Calculated properties

Calculations on the (110) cubic Lu₂IrIn surface (No. 225) with r2SCAN yield a WF of 3.88 eV.

Calculations on the (0001) trigonal Ir₃Si₂ surface (No. 164) with r2SCAN yield a WF of 5.23 eV.

With r2SCAN, we obtain for the (110) orthorhombic LaPt₅Ge₂ surface (No. 71) a WF of 3.83 eV.

With r2SCAN, we obtain for the (101) tetragonal LaAl₁₁ surface (No. 141) a WF of 3.95 eV.

With r2SCAN+rVV10, we obtain for the (103) surface of LaAgSb2 (P4/nmm) a WF of 4.03 eV.

Calculations on the (10-11) surface of YNi6Ge4 (R-3m) with r2SCAN yield a WF of 3.49 eV.

Calculations on the (010) orthorhombic MgPt₂Ga₂ surface (No. 59) with r2SCAN yield a WF of 4.25 eV.

With r2SCAN, we obtain for the (112) monoclinic Hf₅O₂ surface (No. 15) a WF of 3.80 eV.

With PBEsol, we obtain for the (111) facet of tetragonal pentaniobium trisilicide (Nb₅Si₃) (No. 140) a WF of 4.16 eV.

With r2SCAN+rVV10, we obtain for the (01-18) rhombohedral MgSn₂As₂ surface (No. 166) a WF of 4.14 eV.

With r2SCAN, we obtain for the (11-20) surface of W5N6 (P63/mcm) a WF of 5.11 eV.

With r2SCAN, we obtain for the (011) orthorhombic GdAl₄ surface (No. 74) a WF of 4.35 eV.

Calculations on the (101) orthorhombic CaPtGe₂ surface (No. 71) with r2SCAN yield a WF of 3.18 eV.

Calculations on the (11-22) surface of BiCo2O6 (P-31m) with r2SCAN+rVV10 yield a WF of 6.17 eV.

With r2SCAN+rVV10, we obtain for the (013) orthorhombic La₃CuSn₂ surface (No. 62) a WF of 3.34 eV.

With r2SCAN, we obtain for the (-211) triclinic Pt₂Cu₁₃ surface (No. 2) a WF of 4.93 eV.

Calculations on the (10-11) trigonal Li₂Ni₃Zn₄ surface (No. 164) (spin polarisation off) with r2SCAN yield a WF of 3.29 eV.

With r2SCAN, we obtain for the (110) surface of Ru2VIn (P4/mmm) a WF of 4.71 eV.

With r2SCAN, we obtain for the (10-13) surface of MoNiP2 (P63/mmc) (no spin) a WF of 4.88 eV.

Calculations on the (20-25) rhombohedral Y₂Rh₃Al surface (No. 166) with r2SCAN+rVV10 yield a WF of 3.65 eV.

Calculations on the (110) cubic V₂TcOs surface (No. 225) with r2SCAN yield a WF of 4.82 eV.

Calculations on the (40-1) monoclinic Lu₄Ni₂PbGe₄ surface (No. 12) (spin polarisation off) with r2SCAN yield a WF of 4.21 eV.

Calculations on the (110) orthorhombic Sc₃HgS surface (No. 62) with r2SCAN+rVV10 yield a WF of 3.39 eV.

With r2SCAN, we obtain for the (110) surface of Ag5Cd8 (I-43m) a WF of 4.30 eV.